Calculations on the product complex of the gas-phase ligand exchange BBr3 + Al(CH3)3 → BBr2CH3 + Al(CH3)2Br (singlet) with PBE0-D3(BJ)//ωB97X-D3(BJ) (remark: not checked against measurements) yield a relative enthalpy ΔH at 298 K (isolated reactants taken as zero) of -175.3 kJ mol⁻¹.
With ωB97M-V//ωB97X-D3(BJ), we obtain for an intermediate of the gas-phase protolysis PtCl2(CO)2 + CH3OH → Pt(CH3O)Cl(CO)2 + HCl (singlet, whose only reacting bonds are the old H-O and the new Pt-O) (remark: not checked against measurements) a relative enthalpy ΔH at 298 K (isolated reactants taken as zero) of 70.8 kJ mol⁻¹.
Calculations on the product complex of the gas-phase protolysis Rh(cod)Cp + HI → Rh(cod)I + CpH (singlet; cod: 1,5-cyclooctadiene) with PBE0-D3(BJ)//ωB97X-D3(BJ) (remark: not checked against measurements) yield a relative enthalpy ΔH at 298 K (isolated reactants taken as zero) of -39.8 kJ mol⁻¹.
Calculations on the product complex (PC) for the ligand exchange AlF$_{3}$(g) + Al(C$_{2}$H$_{5}$)$_{3}$(g) → Al(C$_{2}$H$_{5}$)F$_{2}$(g) + Al(C$_{2}$H$_{5}$)$_{2}$F(g) (total electron spin 0) with PBE0-D3(BJ)//ωB97X-D3(BJ) (remark: not checked against measurements) yield a relative enthalpy ΔH at 298 K (isolated reactants taken as zero) of -224.6 kJ mol⁻¹.
Calculations on the reactant complex of the gas-phase reaction CH3CH2SH + Si(OH)3(Si(OH)3) → SiH(OH)3 + Si(OH)3(SCH2CH3) (singlet; second reactant: a molecular model of an oxygen vacancy, which is an Si-Si bond; surface modeled: silica) with r²SCAN-D4//ωB97X-D3(BJ) (remark: not checked against measurements) yield a relative enthalpy ΔH at 298 K (isolated reactants taken as zero) of -28.9 kJ mol⁻¹.
Calculations on the pre-reactive complex in the gas-phase insertion reaction of TiF$_{4}$ with SiCl$_{2}$ to give Ti(SiCl$_{2}$F)F$_{3}$ (total electron spin 0) with PW6B95-D3(BJ)//ωB97X-D3(BJ) (remark: not checked against measurements) yield a relative enthalpy ΔH at 298 K (isolated reactants taken as zero) of -40.6 kJ mol⁻¹.
With PW6B95-D3(BJ)//ωB97X-D3(BJ), we obtain for the product complex (PC) for the ligand exchange Sn(CH$_{3}$)$_{4}$(g) + AlH$_{3}$(g) → SnH(CH$_{3}$)$_{3}$(g) + AlH$_{2}$(CH$_{3}$)(g) (total electron spin 0) (remark: not checked against measurements) a relative enthalpy ΔH at 298 K (isolated reactants taken as zero) of -66.0 kJ mol⁻¹.
Calculations on the reactant complex of the gas-phase ligand exchange MoO2F2 + AlH3 → MoH(O)2F + AlH2F (singlet) with PW6B95-D3(BJ)//ωB97X-D3(BJ) (remark: not checked against measurements) yield a relative enthalpy ΔH at 298 K (isolated reactants taken as zero) of -128.2 kJ mol⁻¹.
With PBE0-D3(BJ)//ωB97X-D3(BJ), we obtain for the reactant complex of the gas-phase reaction Mo(MeCp)(CO)2(NO) + Si(OH)(NH2)3 → Mo(OSi(NH2)3)(CO)2(NO) + MeCpH (singlet; second reactant: a molecular model of a silanol on nitride; surface modeled: silicon nitride; MeCpH: 1-methylcyclopentadiene) (remark: not checked against measurements) a relative enthalpy ΔH at 298 K (isolated reactants taken as zero) of -27.7 kJ mol⁻¹.
Calculations on the precursor complex for gas-phase conversion of WCl$_{5}$ and Si(CH$_{3}$)(OSiH$_{3}$)$_{3}$ into W(CH$_{3}$)Cl$_{4}$ and SiCl(OSiH$_{3}$)$_{3}$ (doublet; second reactant: a molecular model of a methyl; surface modeled: a low-k organosilicate) with PBE0-D3(BJ)//ωB97X-D3(BJ) (remark: not checked against measurements; strong spin-orbit coupling is left out) yield a relative enthalpy ΔH at 298 K (isolated reactants taken as zero) of -48.1 kJ mol⁻¹.
Calculations on an intermediate along the RhCl(PF3)2 + SiH2Cl2 → Rh(SiHCl2)(PF3)2 + HCl silylation pathway in the gas phase (singlet, whose only reacting bonds are the old Rh-Cl and the new Rh-Si) with PW6B95-D3(BJ)//ωB97X-D3(BJ) (remark: not checked against measurements) yield a relative enthalpy ΔH at 298 K (isolated reactants taken as zero) of -92.8 kJ mol⁻¹.
With PBE0-D3(BJ)//ωB97X-D3(BJ), we obtain for the reactant complex of the gas-phase addition MoO2I2 + CH3OH → Mo(OHCH2O)(OH)I2 (singlet) (remark: not checked against measurements) a relative enthalpy ΔH at 298 K (isolated reactants taken as zero) of -29.8 kJ mol⁻¹.
With r²SCAN-D4//ωB97X-D3(BJ), we obtain for the pre-reactive complex of MoO$_{2}$Cl$_{2}$ and CH$_{3}$OH in their gas-phase addition to form MoO(CH$_{3}$O)(OH)Cl$_{2}$ (total electron spin 0) (remark: not checked against measurements) a relative enthalpy ΔH at 298 K (isolated reactants taken as zero) of -44.4 kJ mol⁻¹.
Calculations on a ligand-transfer intermediate in the gas-phase reaction ScCl$_{3}$ + Al(CH$_{3}$)$_{3}$ → Sc(CH$_{3}$)Cl$_{2}$ + Al(CH$_{3}$)$_{2}$Cl (on the singlet surface, new bonds made with the old ones still present) with r²SCAN-D4//ωB97X-D3(BJ) (remark: not checked against measurements) yield a relative enthalpy ΔH at 298 K (isolated reactants taken as zero) of -146.5 kJ mol⁻¹.
With ωB97M-V//ωB97X-D3(BJ), we obtain for the product complex of the gas-phase ligand exchange In(CH3)3 + AlI3 → In(CH3)2I + Al(CH3)I2 (singlet) (remark: not checked against measurements) a relative enthalpy ΔH at 298 K (isolated reactants taken as zero) of -165.5 kJ mol⁻¹.
Calculations on the product complex (PC) for the ligand exchange AlCl3(g) + AlH3(g) → AlHCl2(g) + AlH2Cl(g) (singlet) with PW6B95-D3(BJ)//ωB97X-D3(BJ) (remark: not checked against measurements) yield a relative enthalpy ΔH at 298 K (isolated reactants taken as zero) of -148.5 kJ mol⁻¹.
With ωB97M-V//ωB97X-D3(BJ), we obtain for the reactant-side complex along the gas-phase reaction path from MoOF$_{4}$ + Si(NH$_{2}$)$_{4}$ to MoO(NHSi(NH$_{2}$)$_{3}$)F$_{3}$ + HF (singlet; second reactant: a molecular model of an amino group; surface modeled: silicon nitride) (remark: not checked against measurements) a relative enthalpy ΔH at 298 K (isolated reactants taken as zero) of -99.0 kJ mol⁻¹.
With PW6B95-D3(BJ)//ωB97X-D3(BJ), we obtain for the reactant complex of the gas-phase insertion WH2Cp2 + SiH2 → WH(SiH3)Cp2 (total electron spin 0) (remark: not checked against measurements) a relative enthalpy ΔH at 298 K (isolated reactants taken as zero) of -111.1 kJ mol⁻¹.
With PW6B95-D3(BJ)//ωB97X-D3(BJ), we obtain for the reactant complex of the gas-phase oxidative addition Rh(MeCp) + HI → RhH(MeCp)I (triplet) (remark: not checked against measurements) a relative enthalpy ΔH at 298 K (isolated reactants taken as zero) of -77.1 kJ mol⁻¹.
Calculations on the reactant complex of the gas-phase reaction Ru(C2H5)Cp(CO) + B(OH)(OSiH3)2 → RuH(OB(OSiH3)2)(C2H5)Cp(CO) (singlet; second reactant: a molecular model of boron's hydroxyl; surface modeled: silica) with ωB97M-V//ωB97X-D3(BJ) (remark: not checked against measurements) yield a relative enthalpy ΔH at 298 K (isolated reactants taken as zero) of -32.6 kJ mol⁻¹.
With PW6B95-D3(BJ)//ωB97X-D3(BJ), we obtain for the product complex of the gas-phase ligand exchange Rh(CH2CHCH2)3 + SiH2Cl2 → RhH(CH2CHCH2)2 + SiHCl2CH2CHCH2 (singlet) (remark: not checked against measurements) a relative enthalpy ΔH at 298 K (isolated reactants taken as zero) of -56.3 kJ mol⁻¹.
Calculations on an intermediate of the gas-phase ligand exchange Ru(CH3)Cp(CO)2 + AlH3 → RuH(CH3)(CO)2 + AlH2Cp (singlet, with both the old and the new bonds) with PW6B95-D3(BJ)//ωB97X-D3(BJ) (remark: not checked against measurements) yield a relative enthalpy ΔH at 298 K (isolated reactants taken as zero) of -68.7 kJ mol⁻¹.
Calculations on the reactant complex of the gas-phase reaction Hf(CH3O)3Cp + SiH3OH → Hf(OSiH3)(CH3O)2Cp + CH3OH (singlet; second reactant: a molecular model of a lone silanol, in its smallest model; surface modeled: silica) with PBE0-D3(BJ)//ωB97X-D3(BJ) (remark: not checked against measurements) yield a relative enthalpy ΔH at 298 K (isolated reactants taken as zero) of -46.7 kJ mol⁻¹.
With ωB97M-V//ωB97X-D3(BJ), we obtain for the product complex (PC) for the ligand exchange IrF$_{6}$(g) + AlH(CH$_{3}$)$_{2}$(g) → IrHF$_{5}$(g) + Al(CH$_{3}$)$_{2}$F(g) (quartet state) (remark: not checked against measurements; strong spin-orbit coupling is left out) a relative enthalpy ΔH at 298 K (isolated reactants taken as zero) of -528.8 kJ mol⁻¹.
With PBE0-D3(BJ)//ωB97X-D3(BJ), we obtain for an intermediate species in the gas-phase formation of MoO$_{2}$(SiCl$_{2}$I)I from MoO$_{2}$I$_{2}$ and SiCl$_{2}$ via insertion (on the singlet surface, new bonds made with the old ones still present) (remark: not checked against measurements) a relative enthalpy ΔH at 298 K (isolated reactants taken as zero) of -108.2 kJ mol⁻¹.
With r²SCAN-D4//ωB97X-D3(BJ), we obtain for the encounter complex of AlF$_{3}$ and CH$_{3}$CH(CH$_{3}$)OH in the gas-phase protolysis yielding Al(CH$_{3}$CH(CH$_{3}$)O)F$_{2}$ and HF (total electron spin 0) (remark: not checked against measurements) a relative enthalpy ΔH at 298 K (isolated reactants taken as zero) of -156.7 kJ mol⁻¹.
With ωB97M-V//ωB97X-D3(BJ), we obtain for the reactant complex of the gas-phase reaction Ru(cyclo[CHCHCHCHN])(EtCp) + C6H5OH → Ru(OC6H5)(EtCp) + cyclo[CHCHCHCHNH] (singlet; second reactant: a molecular model of a phenolic hydroxyl; surface modeled: an oxidised carbon mask, or a resist) (remark: not checked against measurements) a relative enthalpy ΔH at 298 K (isolated reactants taken as zero) of -52.1 kJ mol⁻¹.
With r²SCAN-D4//ωB97X-D3(BJ), we obtain for the reactant complex of the gas-phase abstraction Ir(acac)(CO)2 + H → Ir(CH3C(O)CHC(CH2)O)(CO)2 + H2 (doublet; acac: acetylacetonate) (remark: not checked against measurements) a relative enthalpy ΔH at 298 K (isolated reactants taken as zero) of -124.3 kJ mol⁻¹.
Calculations on the reactant complex (RC) of MoOF$_{4}$(g) + cyclo[CH$_{2}$SiH$_{2}$CH$_{2}$SiH$_{2}$](g) → MoO(CH$_{2}$SiH$_{2}$CH$_{2}$SiH$_{2}$F)F$_{3}$(g) (singlet; second reactant: a molecular model of a carbosilane ring of two Si; surface modeled: a low-k organosilicate) with ωB97M-V//ωB97X-D3(BJ) (remark: not checked against measurements) yield a relative enthalpy ΔH at 298 K (isolated reactants taken as zero) of -25.4 kJ mol⁻¹.
With PW6B95-D3(BJ)//ωB97X-D3(BJ), we obtain for the pre-reaction complex of the gas-phase ligand exchange WCl$_{6}$ + AlH$_{3}$ → WHCl$_{5}$ + AlH$_{2}$Cl (total electron spin 0) (remark: not checked against measurements) a relative enthalpy ΔH at 298 K (isolated reactants taken as zero) of -37.4 kJ mol⁻¹.
With PBE0-D3(BJ)//ωB97X-D3(BJ), we obtain for the reactant complex of the gas-phase ligand exchange NiCp2 + AlCl3 → NiCpCl + AlCpCl2 (triplet) (remark: not checked against measurements) a relative enthalpy ΔH at 298 K (isolated reactants taken as zero) of -40.7 kJ mol⁻¹.
Calculations on the product complex of the gas-phase ligand exchange AlH(CH3)2 + AlI3 → AlH(CH3)I + Al(CH3)I2 (singlet) with ωB97M-V//ωB97X-D3(BJ) (remark: not checked against measurements) yield a relative enthalpy ΔH at 298 K (isolated reactants taken as zero) of -144.1 kJ mol⁻¹.